Computed values

- interstitial N at the coincidence interface of Si-terminated NiSi2(111) with Ti-terminated TiN(111), one solute per 0.88 nm² of interface, lattice-matched at 7:12 surface cells with a 10.9° twist, mismatch strain of -2.8% and -2.8% taken up by TiN: RPBE (remark: not checked against measurements; an idealized interface, with no sites tried inside the TiN) energy of the solute at its most stable segregation site minus that at an interstitial site in bulk NiSi₂ -2.06 eV
- interstitial H at the Si-terminated NiSi₂(111)–Ta-terminated WC-type TaN(0001) coincidence boundary, one solute per 0.88 nm² of interface, lattice-matched at 7:12 surface cells with a 10.9° twist, mismatch strain of -1% and -1% taken up by TaN: r2SCAN meta-GGA (remark: not checked against measurements; an idealized interface, with no sites tried inside the TaN) energy of the solute at its most stable segregation site minus that at an interstitial site in bulk NiSi₂ -1.95 eV
- interstitial O at the Σ3 (111)[1-10] symmetric tilt grain boundary in fluorite NiSi2, area per solute atom of 0.88 nm²: RPBE (remark: not checked against measurements) energy of the solute at its most stable segregation site minus that at an interstitial site in bulk NiSi₂ -1.69 eV